intermetallic La3Co2Ni4(0 1 0) slab [C2/m, monoclinic], 5.9 Å thick film by r2SCAN => magnetization M 0.4 μB per atom
hafnium iridium antimonide (Hf6IrSb2) [P31m, trigonal] by HSE06 => average DOS within approximately ±0.4 eV of the Fermi level 0.440 states/eV per atom
ScSbO4 [C2/c], Se substituting for O (next to 2 Sb and 1 Sc), 1 in 16 by HSE06 => computed largest energy gap near the Fermi level 3.488 eV, computed occupied-unoccupied gap 3.488 eV
Pt6Ni2Al, (001) film, about 8 Å thick (on the ordered crystal's own axes), with Rh for the outermost Pt by PBEsol => mean NN distance 2.527 angstrom, thickness t measured between outermost atomic centres 6.305 angstrom, nearest-neighbour distance from a substitution site to the rest of the slab 2.483 angstrom
lanthanum palladium silicide (La2PdSi3) [P6/mmm, hexagonal], neutral vacant Pd site, 24-atom cell, chemical potentials of the pure elements by PET-MAD-S 1.6 (machine-learned potential) => formation energy E_f 2.0 eV
MnFe3Co [Imm2] by SCAN+rVV10 => magnetization M 2.5 μB per atom
Ca5MgS6 [C2/m], (010) surface, 5.9 Å film by r²SCAN+D4 => electron affinity χ 2.1 eV
CsCl-type cobalt monoaluminide by HSE06 => average DOS within approximately ±0.4 eV of the Fermi level 0.234 states/eV per atom
barium calcium oxide (BaCaO2) [Pnma, orthorhombic], Sc-for-Ba substitution, substitution level 1/8 by r2SCAN => lattice constant a 6.219 angstrom, lattice parameter b 3.736 angstrom, c 12.09 angstrom, average distance from the dopant site to its 7 nearest neighbors 2.677 angstrom, change in average atomic volume -0.335 %
SiTeI [C2/m, monoclinic], Se-for-Te substitution, doped with 5.56% selenium by HSE06+D3(BJ) (remark: doubtful: differences from other cells or methods may come from unequal k-meshes, smearings or other settings) => computed largest energy gap near the Fermi level 1.766 eV, computed occupied-unoccupied gap 1.766 eV
hafnium zirconate(1 1 0) slab [I4_1/amd, tetragonal], 3.6 Å thick film by LDA (remark: doubtful: it includes the strain energy of another functional's geometry) => surface formation energy 1.3 J m⁻²
SnHf2S5Se, freestanding sheet by HSEsol => IP 6.9 eV
W3Mo2 [R-3m] by r2SCAN => average DOS within approximately ±0.2 eV of the Fermi level 0.436 states/eV per atom
RbGaBr6 [P1], S substituting for Br (site 3 of 6), 1 in 18 by HSE06 => computed occupied-unoccupied gap 1.992 eV, net spin magnetization integrated over the cell 1 μB, largest local spin magnetic moment μ_spin 0.531 μB
intermetallic Hf4Zr3Ti(0 1 0) slab [Pmn2_1, orthorhombic], 12.6 Å thick film by r2SCAN (remark: doubtful) => average DOS within approximately ±0.2 eV of the Fermi level 0.732 states/eV per atom
hafnium iridium silicide (Hf2IrSi2) [Immm, orthorhombic] by PET-MAD-S 1.6 (machine-learned potential) => mean atomic volume 16 A^3/atom
La8Ge5Bi [I-4, tetragonal], Ga-for-Ge substitution (site 1 of 2), substitution level 1/10 by r²SCAN+SOC => average DOS within approximately ±0.4 eV of the Fermi level 0.587 states/eV per atom
lanthanum scandium platinum silicide (La2ScPt3Si4) [P-4m2, tetragonal], neutral Pt self-interstitial, 30-atom cell, chemical potentials of the pure elements by PBEsol => formation energy E_f 1.0 eV
intermetallic Sc4CoAl3 [P4/mmm, tetragonal], Ir-for-Co substitution, substitution level 1/4 by PBEsol+SOC => average DOS within approximately ±0.4 eV of the Fermi level 0.510 states/eV per atom, net spin magnetization integrated over the cell 2.353 μB, largest local spin magnetic moment μ_spin 1.023 μB, largest magnitude of the atomic orbital moment μL 0.048 μB
yttrium iron aluminum silicide (Y3FeAl3Si2) [P-62m, hexagonal], Ni-for-Si substitution, substitution level 1/6 by HSE06 => average DOS within approximately ±0.4 eV of the Fermi level 0.332 states/eV per atom
intermetallic Rh5Sn(0 1 0) slab [Cmmm, orthorhombic], 11.6 Å thick film by N12 => WF 4.6 eV
Pb5S3Se2 [C2/m, monoclinic], Br-for-S substitution (site 1 of 2), substitution level 1/9 by PBEsol => lattice constant a 13.94 angstrom, lattice parameter b 4.257 angstrom, c 10.54 angstrom, average distance from the dopant site to its 6 nearest neighbors 3.181 angstrom, change in average atomic volume 1.534 %
α-beryllium monoxide by TASK => optical transition energy (median) 17.29 eV
intermetallic Sc4TiIn5(1 1 0) slab [P4/mmm, tetragonal], 8.8 Å thick film by LDA => average DOS within approximately ±0.2 eV of the Fermi level 1.129 states/eV per atom, spin polarization P close to the Fermi level 1.02 %, largest local spin magnetic moment μ_spin 0.353 μB
scandium gallium oxide (Sc3GaO6) [R-3, rhombohedral] by DSH => computed largest energy gap near the Fermi level 7.834 eV, computed occupied-unoccupied gap 7.834 eV
weberite-type NbLa3O7 [Pnma, orthorhombic], Sr-for-La substitution (6-fold site), substitution level 1/12 by r2SCAN => largest local spin magnetic moment μ_spin 0.081 μB
intermetallic Mo2RhPt [P4/mmm, tetragonal] by HISS => average DOS within approximately ±0.4 eV of the Fermi level 0.442 states/eV per atom
HfTiMoSi6 [P2], neutral Si-on-Ti antisite, 36-atom cell, from the pure elements by MACE-MPA-0 (machine-learned potential) => formation energy E_f 3.9 eV
lithium calcium iodide (Li2CaI4) [C2/m, monoclinic], (1 1 0)-oriented surface, 8.6 Å thick film by HSE06 => mean NN distance 2.749 angstrom, distance between the top and bottom atomic planes of the slab 8.141 angstrom, shortest interatomic distance 2.622 angstrom
Al7As3Sb4 [R3m], neutral Sb-on-As antisite (site 3 of 3), 42-atom cell by HSE03 => computed largest energy gap near the Fermi level 1.058 eV, computed occupied-unoccupied gap 1.058 eV
Mg10Zn3Ga3 [P-62m], Cu substituting for Mg (next to 3 Ga, 2 Mg and 3 Zn), 1 in 20 by PBEsol (remark: doubtful) => average DOS within approximately ±0.4 eV of the Fermi level 0.368 states/eV per atom
intermetallic Au5Cu(10-10) slab [P-62m, hexagonal], 17.0 Å thick film by WC => WF 5.1 eV